Simulation summary

orthorhombic Sn3Ge2Si [Imm2, orthorhombic] by PET-OMat-S (machine-learned potential) → bulk modulus K 47 GPa